compound & symmetry & functional & remark & ΔH_mix relative to BN (F-43m) and GaN (F-43m) [meV atom⁻¹] \\
\hline
GaBN2 & P-4m2 & DFT (PBEsol) & doubtful: the cell and its end members may not have kept one structure & 327.5 \\